formula; symmetry; method; ratio of absorption cross-section to particle volume for a small sphere suspended in water at wavelengths of 400 to 700 nm [μm²/μm³]; ratio of absorption cross-section to particle volume for a small sphere suspended in water at wavelengths of 700 to 1350 nm [μm²/μm³]
Nb4GeC3; P63/mmc; r2SCAN; 13; 3.6
ZrNbCu; P4/nmm; r2SCAN; 11; 5.0
Ta3GeB; Cmcm; r2SCAN; 13; 4.3
NiTeSe; P3m1; r2SCAN+rVV10; 20; 4.0
Mg8Ir2Sn; Immm; r2SCAN; 17; 5.2
LaPt3Au2; P6/mmm; r2SCAN; 17; 4.3
Cu3CrS4; I-42m; r2SCAN; 20; 9.1
Y3RhPd2In2Sn; Amm2; r2SCAN; 14; 7.0
B2 NiSi; Pm-3m; r2SCAN; 20; 3.2
Y3CuAu3; Imm2; r2SCAN; 32; 4.4
Zr3Ru3Ge2Si; P-62m; r2SCAN; 10; 4.4
IrBi2; Pnnm; r2SCAN+rVV10; 8.6; 5.1
Cr4InGeN2; P-6m2; r2SCAN; 12; 4.8
Ba2PtIrN2; Pmmm; r2SCAN; 28; 7.1
VRhIr; Cmcm; r2SCAN; 6.5; 2.9
Hf2NiGa3; Cm; r2SCAN; 13; 5.7
TiV3W2; P-3m1; r2SCAN; 9.4; 2.8
TaNb5Sn2; P-4m2; r2SCAN; 11; 4.5
Ba4O3F; Pm-3m; r2SCAN; 2.4; 44
Mg4Ag3Au2; C2/m; r2SCAN; 16; 2.0
Mg3In2Ga2; P-1; r2SCAN; 6.0; 2.0
Nb5Ge3; P63/mcm; r2SCAN; 12; 4.3
Co3Al4; R-3m; r2SCAN; 23; 6.5
BaNiCuZn; R3m; r2SCAN; 24; 6.4